Zn2InMo (P4/mmm, No. 123); DFT-LDA (remark: doubtful); ⟨v_F⟩: 5.810 10⁵ m/s